First-principles data

1. monoclinic yttrium silver tungsten oxide YAgW<sub>2</sub>O<sub>8</sub> (C2/m), neutral V<sub>O</sub> (site 3 of 5), pure-element reservoirs, 24-atom supercell: r2SCAN formation energy E<sub>f</sub> 5.21 eV
2. tetragonal Mg-La-In compound MgLa<sub>12</sub>In<sub>3</sub> (P4/mmm), neutral V<sub>La</sub> (site 4 of 5), pure-element reservoirs, 32-atom supercell: mBEEF (remark: doubtful: it includes the strain energy of another functional's geometry) formation energy E<sub>f</sub> 1.30 eV
3. Ag2Ga2STe3 (C2), neutral Ag vacancy, 32-atom cell, from the pure elements: MACE-MPA-0 (machine-learned potential) formation energy E<sub>f</sub> 0.37 eV
4. tetragonal Ba-Au-Al compound BaAuAl<sub>6</sub> (P4/mmm), neutral Au<sub>Al</sub> (5-fold site), pure-element reservoirs, 32-atom supercell: PBEsol formation energy E<sub>f</sub> -1.24 eV
5. hexagonal Sc<sub>4</sub>P<sub>3</sub>Te (P6<sub>3</sub>/mmc), neutral Te<sub>i</sub>, pure-element reservoirs, 48-atom supercell: AM05 (remark: doubtful: it includes the strain energy of another functional's geometry) formation energy E<sub>f</sub> 3.53 eV
6. YScAgIn (F-43m), neutral Ag-on-In antisite, 32-atom cell, from the pure elements: HSE06 (remark: doubtful: it includes the strain energy of another functional's geometry) formation energy E<sub>f</sub> 0.73 eV
7. cubic Ta-Mo-Fe compound TaMoFe<sub>4</sub> (F-43m), neutral V<sub>Mo</sub>, pure-element reservoirs, 24-atom supercell: PBEsol formation energy E<sub>f</sub> 2.90 eV
8. CaRh6As4 (P-6m2), neutral H interstitial, 33-atom cell, from the pure elements: r2SCAN+D3(BJ)-ATM formation energy E<sub>f</sub> 0.59 eV